Calculated properties

Q: What does rev-vdW-DF2 give for a hexagonal LiHg3(0001) slab (P63/mmc, no. 194) (9.4 Å slab)?
A: The work function is 4.24 eV.

Q: What does r2SCAN meta-GGA give for a zincblende NbN(1 1 0) slab (F-43m, no. 216) (8.4 Å slab)?
A: The surface energy is 1.11 J/m².

Task: estimate the r2SCAN meta-GGA result for the (11-20) surface of Sn2GeSeTe2 (P3m1) (8.5 Å film).
Answer: electron affinity 3.97 eV

Task: estimate the PBE+D3(BJ) result for a freestanding sheet of monoclinic ordered GaTe0.5Se0.5 (Cm, no. 8) (N = 3 layers) (remark: doubtful).
Answer: ionization potential 4.50 eV

Q: What does PBE+D3 give for a neutral Sb monovacancy (site 2 of 2) in monoclinic ordered GaAs0.6Sb0.4 (Cm, no. 8) (supercell size: 30 atoms, reference: pure elements) (remark: doubtful: it includes the strain energy of another functional's geometry)?
A: The formation energy is 2.24 eV.

Task: estimate the DFT (PBEsol) result for a freestanding sheet of monoclinic GeSSe (P2/m, no. 10) (N = 2 layers).
Answer: work function 5.72 eV

Task: estimate the DFT-LDA result for a trigonal BeMgO2(11-20) slab (P3m1, no. 156) (9.1 Å slab).
Answer: calculated band gap 3.53 eV

Q: What does PET-OMat-S (machine-learned potential) give for a neutral Pb-on-Sn antisite in PbB2SnO6 (R-3) (40-atom cell, from the pure elements)?
A: The formation energy is 2.58 eV.

Q: What does DFT (PBEsol) give for a film with its surfaces parallel to the (111) planes of Pt3Zn (around 9 angstroms thick, outermost zinc swapped out for aluminum)?
A: The work function is 5.26 eV.

Q: What does MACE-MPA-0 (machine-learned potential) give for a neutral Ga-on-Ni antisite in rhombohedral Mg2Ni3Ga (R-3m, no. 166) (supercell size: 24 atoms, reference: pure elements)?
A: The formation energy is -0.11 eV.

Task: estimate the HSE06@PBE result for a sheet of 1T-HfS2 (P-3m1) (4 layers).
Answer: electron affinity 4.86 eV

Task: estimate the PBE0 result for cubic Ti4PdPt3Sn4 (P-43m, no. 215).
Answer: calculated band gap 1.77 eV

Task: estimate the DFT (PBEsol) result for an As-on-P substitution (next to 1 Ga and 3 In) in trigonal InGaPSb (P3m1, no. 156) (1 of 8 replaced).
Answer: substitution energy 0.05 eV

Q: What does DFT-LDA give for a neutral Mg-on-Cd antisite in trigonal ordered Mg0.5Cd0.5Te (P3m1, no. 156) (supercell size: 36 atoms, reference: pure elements)?
A: The formation energy is -0.98 eV.

Task: estimate the DFT-LDA result for Bi substituting for Te (site 1 of 2) in In3GaTe2Se2 (P3m1) (1 in 8) (remark: doubtful: it includes the strain energy of another functional's geometry).
Answer: substitution energy 1.21 eV

Task: estimate the PBE0@PBE result for a freestanding sheet of trigonal ZrSSe (P-3m1, no. 164) (N = 4 layers).
Answer: calculated smallest direct gap 2.978 eV